DFT results

crystal  space group  system  method  remark  ionization potential [eV]
Pb2SnSe3 (100)  Cmmm  9.1 Å thick film  HISS  -  4.48
ordered W0.5Mo0.5Te2  -  2D sheet  HSE06  -  5.18
HfGeO4 (100)  P4/nbm  5.1 Å thick film  HSE06  -  8.46
SrScAgSSe2 (110)  Cmcm  7.7 Å thick film  HSE06  -  5.38
CuAsO2  P-1  sheet, 3 layers  sX-LDA  -  5.89
ordered PbS0.2Te0.8 (100)  C2/m  12.9 Å thick film  HSE06  -  5.26
scheelite-type CsTcO4 (100)  -  9.0 Å thick film  AM05  -  6.83
AsP5  Cm  2D sheet, 2-layer  LDA  doubtful  5.10
B2PAs (110)  I-42d  11.5 Å thick film  TASK  -  5.39
Mo3Re2S10  Cm  2D sheet, 2-layer  HSE06+D3(BJ)  doubtful  4.75
AlSCl  P3m1  sheet, 2 layers  LDA  doubtful  7.85
Rb2KTcO4 (100)  I-4  15.8 Å thick film  SCAN+rVV10  -  2.97
MoO2Cl2  -  point defect H_O (site 2 of 2) in a sheet, substitution level 1/8  HSE06  -  7.26
Na4InBr5 (100)  I4/m  9.6 Å thick film  r²SCAN  -  5.10
MnTeMoO6  -  neutral point defect v_Mn in a sheet, 36-atom host supercell  r²SCAN  doubtful  6.43
CaPS3  R-3  2D sheet, 3-layer  SCAN+rVV10  -  7.13
UNI  P4/nmm  sheet, 1 layer  HISS  -  5.72
TiCl2  -  point defect Zr_Ti in a sheet, substitution level 1/12  rMS-RPBEl  -  4.06
valentinite (Sb2O3)  -  (001) facet, 8.1 Å thick film  PBEsol  -  5.74
BiSb3Te6  Pm  2D sheet, 2-layer  LDA  -  5.08
Pb4SnSe2Te3  Imm2  (010) surface, 12.6 Å film  r2SCAN+rVV10  -  4.53
AsSe2  C2/m  2D sheet, 1 monolayer  HISS+SOC  -  5.56
SrZnO2  Pnma  (010) surface, 6.6 Å film  HLE16  -  6.22
NaO2Cl (100)  C2/c  14.5 Å thick film  TASK  -  5.22